Simulation summary

| formula | symmetry | method | effective mass of electrons [m_e] |
|---|---|---|---|
| cubic K2Sn2O3 | - | DFT (r2SCAN) | 0.95 |
| Tl2FeGaS4 | No. 5 | r2SCAN+rVV10 | 5.23 |
| AgHg2SbI2 | No. 122 | DFT (r2SCAN) | 0.12 |
| BaCd3Te4 | No. 152 | r2SCAN+rVV10 | 0.25 |
| cubic lead hafnate | No. 221 | DFT (r2SCAN) | 0.30 |
| Cd7In2Te10 | No. 5 | r2SCAN+rVV10 | 0.13 |
| Al2CO (aluminum monoxycarbide) | No. 33 | DFT (r2SCAN) | 0.30 |
| NaCuO2 | C2/m | DFT (r2SCAN) | 0.92 |
| BiBO3 | Cc | DFT (r2SCAN) | 0.92 |
| ZrGeTe3Se | No. 11 | r2SCAN+rVV10 | 0.23 |
| AgAlS2 | P-4m2 | DFT (r2SCAN) | 0.26 |
| AgInP2Se6 | R3 | r2SCAN+rVV10 | 0.25 |